rSCAN gives a 2D sheet of Tl2ClI (remark: doubtful) an electron affinity of 2.61 eV.